DFT results

At the r2SCAN and r2SCAN+rVV10 level, titanium(IV) sulfide [R-3m] shows a static dielectric constant κ of 86. As measured, TiS2 (P-3m1) has a static permittivity of 80.1 (in the basal plane, lattice plus electronic part, without free carriers, infrared reflectivity).
At the r2SCAN meta-GGA level, Mg5ZnO6 [C2/m] shows a rate of change of the top mode's frequency with pressure of 4.0 cm-1/GPa, a −d ln ω_max/d ln V of 1.18, a minimum of −∂ln ωi/∂ln V over modes with ωi ≥ 50 cm-1 of 0.93 and a K0 of 171 GPa.
According to r2SCAN+rVV10, CuAu-ordered GaSb0.5As0.5 [P-4m2] has an elastic compliance sum S11 + S12 at 0 K of 9.49 1/TPa, an elastic compliance S13 at 0 K of -4.16 1/TPa and an elastic compliance S33 at 0 K of 13.6 1/TPa.
According to r2SCAN with spin–orbit coupling, holes in CuIn3P2Te2 [P-4m2] (remark: The undoped crystal's own electrons and holes change the coefficient by 10 μV/K or more up to 10¹⁹ per cm³ at 600 K and up to 10¹⁹ at 900 K, and the second set's often at heavier doping and lower temperature too. Those values, of which some even have their sign reversed, hang on the gap, and on giving electrons and holes the same relaxation time. r2SCAN usually makes a gap too narrow. HSE06 gives these bands a gap of 0.66 eV) has a maximum PF/τ at 300 K with a Seebeck coefficient of at least 100 μV/K in magnitude of 6.7 ×10¹⁰ W/(m K² s).